DFT results

Cr3Mo2C2 (C2/m); r2SCAN meta-GGA; Mo 4d PDOS at EF (states/eV/Mo atom): 0.56; Cr 3d PDOS at EF (states/eV/Cr atom): 0.95; C 2p PDOS at EF (states/eV/C atom): 0.075
Sn2MnY (Pbam); r2SCAN meta-GGA; atomic volume: 23.2 Å3/atom
Ba2Mg3Pt2 (C2/m); r2SCAN meta-GGA (remark: metallic, and in good metals electrons carry most of the heat); Pugh's ductility index (B/G): 2.01; longitudinal speed of sound: 3.28 km s⁻¹; vt: 1.79 km s⁻¹; Debye-averaged speed of sound: 2.00 km s⁻¹; Debye temp.: 199 K; minimal lattice thermal conductivity (k_min): 0.43 W/mK
NpCsBr6 (C2/c); r²SCAN+rVV10; μ_Np: 2.36 μB
In3Pd4La (R-3m); r2SCAN meta-GGA; stiffness matrix element C11: 157 GPa; stiffness matrix element C12: 99.5 GPa; stiffness matrix element C13: 71.7 GPa; stiffness matrix element C33: 106 GPa; stiffness matrix element C44: 26.0 GPa; stiffness matrix element C14: -5.6 GPa
V2CrScO6 (P1); r²SCAN+U; Pugh's ductility index (B/G): 2.31; longitudinal speed of sound: 8.45 km s⁻¹; vt: 4.42 km s⁻¹; Debye-averaged speed of sound: 4.95 km s⁻¹; Debye temp.: 674 K; minimal lattice thermal conductivity (k_min): 2.0 W/mK
Cu2GeTe2Se (Imm2); r²SCAN+rVV10; interband contribution to ε2 at 3 eV: 7.9; interband contribution to ε2 at 5 eV: 8.3
Li2Ba2BiP (P-6m2); HSE06 hybrid DFT; calculated band gap Eg: 1.16 eV
cubic HgCsCl3 (Pm-3m); HSE06 hybrid DFT; calculated band gap Eg: 0.50 eV
GaCo4CuS8 (F-43m); r2SCAN meta-GGA; modulus of hydrostatic compression: 120 GPa
VAg2F6 (P42/mnm); r²SCAN+U; average QTAIM charge of Ag: 0.85 e; average QTAIM charge of V: 2.42 e; average QTAIM charge of F: -0.69 e
ZnZr2Sc (P4mm); r2SCAN meta-GGA; shortest Sc–Zn bond length: 2.88 angstrom; shortest Zr–Zn bond length: 2.92 angstrom; smallest zirconium–zirconium separation d_min: 3.17 angstrom
C8H7ClN2 (C2/c); r²SCAN+rVV10; electric field gradient Vzz at Cl: 34.5 ×10²¹ V/m²; Cl-site field-gradient asymmetry parameter: 0.09; Cl quadrupolar coupling magnitude: 68.2 MHz; highest ν_NQR(Cl): 34.1 MHz
C12H16CdK2N12O16 (C2/m); r²SCAN+rVV10; electron occupation of the 3p subshell per potassium atom: 6.0; centroid of the occupied K 3p PDOS (E_VBM = 0): -10.39 eV; electron occupation of the 4d subshell per cadmium atom: 10; centroid of the occupied Cd 4d PDOS (E_VBM = 0): -5.50 eV; electron occupation of the 2p subshell per carbon atom: 1.8; centroid of the occupied C 2p PDOS (E_VBM = 0): -6.32 eV
C7H2N4O4 (P21/c); r²SCAN + spin-orbit coupling; valence-band spin splitting: 0.00 meV; k-linear spin-splitting coefficient of the valence band: 0.00 eV Å; spin splitting ΔCB: 0.00 meV; k-linear conduction-band spin-splitting coefficient: 0.00 eV Å
PdYTeO6 (P-31c); HSE06 hybrid DFT; calculated band gap Eg: 2.15 eV
Rb3Pb2Br5Cl2 (I4/mmm); r²SCAN+rVV10; E_f: -1.56 eV atom⁻¹
PmNaS2 (R-3m); r2SCAN meta-GGA (remark: 4f levels left out); distance to the convex hull: 0.0 meV/atom; crystallographic density Dx: 4.00 g cm⁻³
Rb2RuCl2F4 (C2/m); HSE06 hybrid DFT; calculated band gap Eg: 2.16 eV
Na4In3AsS8 (R-3m); r²SCAN + spin-orbit coupling; valence-band spin splitting: 0.00 meV; k-linear spin-splitting coefficient of the valence band: 0.00 eV Å; spin splitting ΔCB: 0.00 meV; k-linear conduction-band spin-splitting coefficient: 0.00 eV Å
BiVTi (I4/mmm); r²SCAN+rVV10; slope of ln(magnetic moment) vs. ln(volume): 1.42; modulus of hydrostatic compression: 46.5 GPa
Tl2MgGeCl6 (R-3); r²SCAN+rVV10 shifted to the HSE06 gap; RI (long-wavelength limit): 2.05; clamped-ion dielectric permittivity ε(∞): 4.19; real refractive index (589 nm): 2.12; long-wavelength birefringence: 0.028; optical birefringence at 589 nm: 0.030; Vd: 21
GaSrGe2 (P-3m1); r2SCAN meta-GGA; average interband contribution to Im(ε) in the 800–2500 nm range: 6.7
AcBiSnO6 (P-31c); r2SCAN meta-GGA; valence-band hole effective mass within the ab plane: 2.5 m0; effective mass of holes in the c direction: 3.1 m0